DFT results

Tl$_{2}$BaCr$_{2}$O$_{8}$ (R$\bar{3}$m) by HSE06 → calculated band gap 3.3 eV
Sr2CuTaO6 (C2/m) by HSE06 → calculated band gap 2.5 eV